First-principles data

We ran GGA-PBEsol on the (110) surface of Gd2Ge2O7 (C2/m) (16.6 Å film) and found that its surface formation energy is 0.88 J/m^2.
We ran PET-OMat-S (machine-learned potential) on the (101) surface of Fe4Rh5Zn (P4/mmm) (11.6 Å film) and found that its surface formation energy is 2.23 J/m^2.
We ran HSE on the (010) surface of Zr3Co2Ga4 (C2/m) (8.1 Å film) (remark: doubtful: it includes the strain energy of another functional's geometry) and found that its surface formation energy is 1.97 J/m^2.
When the (1 0 1) face of Zr2BiO2 (I4/mmm) (3.5-Å-thick slab) is calculated with r²SCAN, the surface formation energy is 1.25 J/m^2.
We ran MACE-MPA-0 (machine-learned potential) on the (1 1 0) face of Co2CuAl4 (I4/mmm) (9.8-Å-thick slab) and found that its surface formation energy is 1.43 J/m^2.
We ran GGA-PBEsol on the (11-20) surface of Pb3Sn2S2Se3 (R3m) (4.2 Å film) and found that its surface formation energy is 0.24 J/m^2.
We ran HSE12s on the (1 1 0) face of Ba3Pd2Ge4 (C2/m) (4.0-Å-thick slab) (remark: doubtful: it includes the strain energy of another functional's geometry) and found that its surface formation energy is 0.64 J/m^2.
When the (0 1 0) face of VMo4 (C2/m) (6.6-Å-thick slab) is calculated with r2SCAN+SOC (remark: doubtful: it includes the strain energy of another functional's geometry), the surface formation energy is 3.17 J/m^2.
We ran MACE-MPA-0 (machine-learned potential) on the (0 0 1) face of tetragonal cesium pertechnetate (3.5-Å-thick slab) (remark: doubtful) and found that its surface formation energy is 0.21 J/m^2.
When the (110) surface of Co2ZnSi (Fm-3m) (3.9 Å film) is calculated with GGA-PBEsol, the surface formation energy is 2.00 J/m^2.
We ran r2SCAN+SOC on the (1 1 0) face of NaBaHgBi (F-43m) (14.1-Å-thick slab) (remark: doubtful: it includes the strain energy of another functional's geometry) and found that its surface formation energy is 0.41 J/m^2.
When the (1 0 0) face of Ca6ZnGa (I4/mmm) (10.5-Å-thick slab) is calculated with LDA (remark: doubtful: it includes the strain energy of another functional's geometry), the surface formation energy is 0.64 J/m^2.
We ran vdW-DF3-opt1 on the (3 1 1) face of NbRh3 (Pm-3m) (7.0-Å-thick slab) (remark: doubtful: it includes the strain energy of another functional's geometry) and found that its surface formation energy is 3.11 J/m^2.
We ran r2SCAN+D3(BJ)-ATM on the (1 0 0) face of Y3Sc7 (C2/m) (8.3-Å-thick slab) (remark: doubtful: it includes the strain energy of another functional's geometry) and found that its surface formation energy is 1.35 J/m^2.
When the (001) surface of La2GaTe (Cmcm) (4.4 Å film) is calculated with r2SCAN+SOC (remark: doubtful: it includes the strain energy of another functional's geometry), the surface formation energy is 0.79 J/m^2.
We ran r²SCAN on the (1 0 0) face of SnGeO4 (I41md) (9.8-Å-thick slab) (remark: doubtful: the cell isn't fully relaxed) and found that its surface formation energy is 1.18 J/m^2.